DFT results

Formula	Symmetry	Case	Functional	Result
Ag5In3 intermetallic	P3m1, #156	-	TASK	density of states within about 0.4 eV of the Fermi level 0.295 states/eV per atom
Pd2AgCuIn	R3m	Bi substituting for Ag, 1 in 7	r2SCAN	lattice constant a 2.966 Å; lattice constant c 32.55 Å; mean distance from the doped site to its 12 nearest neighbours 2.975 Å; change in volume per atom 2.389 %